Crystal  Symmetry  System  Method  Result
cubic Pt2AuSn intermetallic  Fm-3m, cubic  -  DFT-PBEsol  mean density of states in a window of roughly ±0.2 eV centred on EF 0.464 states/eV per atom; mean magnitude of the group velocity on the Fermi surface 8.664 10⁵ m/s
TaPtS4 (tantalum platinum sulfide)  -  2D form, in-plane εxx = εyy = +4.5%  DFT-PBE  mean density of states in a window of roughly ±0.2 eV centred on EF 0.530 states/eV per atom; strain-induced change in total energy 36.31 meV per atom; mean normal membrane stress (tension positive) 3.240 N/m